Computed values

hydroxyl-covered m-HfO₂(-111) with terminal OH at 2.3/nm², bridging OH at 2.3/nm² and H₂O at 2.3/nm², surface Hf atom (bonded to 6 O; 2.3 Å below the adsorbate-free surface's top heavy atom) beside intact adsorbed Hf(NEtMe)4, at a coverage of 0.76/nm²
functional: r²SCAN+rVV10
remark: at best metastable, as a reacted form is lower; a bond of the surface opens
d_min(Hf–O): 1.97 Å
largest bond length d(Hf–O): 2.26 Å